Within HISS, trigonal GeSnS2Te2 (P3m1, #156) is found to have a computed band gap of 0.0 eV.
cubic PtPdAgSb (F-43m, #216) was studied in HSE06, where its computed band gap equals 0.0 eV.
Within MN15, trigonal SrZnCdF6 (P312, #149) is found to have a computed band gap of 8.2 eV.
Within r²SCAN50, cubic BaLu2O4 (Fd-3m, #227) (on the lattice of BaY2O4) is found to have a computed band gap of 7.5 eV.
YFe2Ga2C (P4/mmm) was studied in optB88-vdW, where its computed band gap equals 0.0 eV.
Within HSE06, Sr2CuZnO4 (P4/mmm) (+2% biaxial strain in the (001) plane, other dimensions held) is found to have a computed band gap of 0.0 eV.
Within PBEsol, 6H-zinc sulfide is found to have a computed band gap of 2.1 eV. In the lab, it shows a band gap of 3.84 eV (6H).
Within optB88-vdW, trigonal Y2CN2O2 (P-3m1, #164) is found to have a computed band gap of 4.0 eV.
tetragonal CsKCa2As2 (P4mm, #99) (on the lattice of CsKCa2P2) was studied in LDA, where its computed band gap equals 1.4 eV.
orthorhombic BaBiO2I (Cmcm, #63) was studied in rSCAN, where its computed band gap equals 3.4 eV.
trigonal Mg3Zn5S7Se (P3m1, #156) was studied in HSE06, where its computed band gap equals 2.9 eV.
β-SrBr2 (Fm-3m) was studied in LDA, where its computed band gap equals 4.0 eV.